Simulation summary

When the Zr<sub>Cu</sub> defect in ZrCuKSe<sub>3</sub> in Cmcm (in the growth that favours it most) is calculated with r2SCAN with HSE06 band edges, the formation energy in the +3 charge state with the Fermi level at the valence band maximum is -0.63 eV and the formation energy in the +1 charge state with the Fermi level at the valence band maximum is 1.07 eV.

We ran r2SCAN with HSE06 band edges on Al on Si's site in Si2ON2 in Cmc21 (in the growth that favours it most) (remark: further charges may be stable) and found that its formation energy in the 0 charge state with the Fermi level at the valence band maximum is 2.43 eV and its formation energy in the -1 charge state with the Fermi level at the valence band maximum is 3.85 eV.

When the S<sub>i</sub> defect in ordered CdSe<sub>0.5</sub>S<sub>0.5</sub> in P-4m2 (in the growth that favours it most) is calculated with r2SCAN+rVV10 with HSE06 band edges, the formation energy in the +2 charge state with the Fermi level at the valence band maximum is 0.99 eV, the formation energy in the +1 charge state with the Fermi level at the valence band maximum is 0.96 eV, the formation energy in the 0 charge state with the Fermi level at the valence band maximum is 1.44 eV, the formation energy in the -1 charge state with the Fermi level at the valence band maximum is 4.11 eV and the formation energy in the -2 charge state with the Fermi level at the valence band maximum is 5.93 eV.

When the Al<sub>Cd</sub> defect in MoAl<sub>6</sub>Cd<sub>4</sub>O<sub>16</sub> in I-43m (in the growth that favours it most) is calculated with r2SCAN with HSE06 band edges, the formation energy in the +1 charge state with the Fermi level at the valence band maximum is -2.16 eV and the formation energy in the 0 charge state with the Fermi level at the valence band maximum is 2.43 eV.